A Ga atom (with a share of the trapped electrons; neighbours O at 1.84, 1.96 and 2.04 Å; nearest metal In at 2.66 Å; 1.62 Å from the defect) at an O vacancy with one H 3.4 Å away (charge -1; as H on metal; the missing O was bonded to 3 In and 1 Zn; the metals nearest to the vacant site are Ga at 1.6 Å, In at 1.7 Å, In at 2.4 Å, Zn at 3.0 Å and In at 3.6 Å) in amorphous 2:1:1 indium-gallium-zinc oxide was studied in r2SCAN (remark: not checked against measurements; a learned potential made the glass; metals trap two of the electrons, and in HSE06 such forms are almost never as stable as charge +1; without the cell's charged background, about 0.2 eV higher per unit of positive charge; with the core hole its sign may differ), where its Ga 1s BE shift (initial state only) vs. mean Ga BE of the defect-free film equals 0.26 eV and its Ga 1s BE shift (initial state only, same atom, defective minus pristine) equals 0.21 eV.